DFT results

| Crystal | Space group | Method | Direct optical absorption coefficient α at λ = 589 nm [per μm] | Photovoltaic efficiency limit of a 0.5 μm film from direct optical transitions [%] |
|---|---|---|---|---|
| Fr2InGaCl6 | Fm-3m | r2SCAN+rVV10 shifted to the HSE06 gap | 0.00 | 2.6 |